DFT results

monoclinic Ca$_{10}$F$_{2}$O$_{24}$P$_{5}$V [Pm, No. 6]; r²SCAN; theoretical band gap 4.29 eV
rhombohedral Hf$_{4}$Ir$_{2}$MnRe [R$\bar{3}$m, No. 166], (01$\bar{1}$5) facet, no spin; r²SCAN; work function 4.03 eV
tetragonal Bi$_{2}$K$_{2}$W$_{13}$Zr$_{2}$ [P4/nmm, No. 129]; r2SCAN+rVV10; share of the equilibrium shape on its main form of face 85 %; flatness of the equilibrium shape 10.40; elongation of the equilibrium shape 1; sphericity of the equilibrium shape 0.43
Er6PdCl10 [P-1]; r2SCAN+rVV10; volume 26.4 Å³/atom